PrRh₃B₂ (P6/mmm) was studied in r2SCAN, where its reflectance at a wavelength of 450 nm equals 45 %, its reflectance at a wavelength of 550 nm equals 50 %, its reflectance at a wavelength of 633 nm equals 58 % and its reflectance at a wavelength of 650 nm equals 59 %.

Within r2SCAN, MoCrPt₆ (P4/mmm) is found to have a local magnetic moment on Mo of 0.85 μB and a local magnetic moment on Cr of 3.42 μB.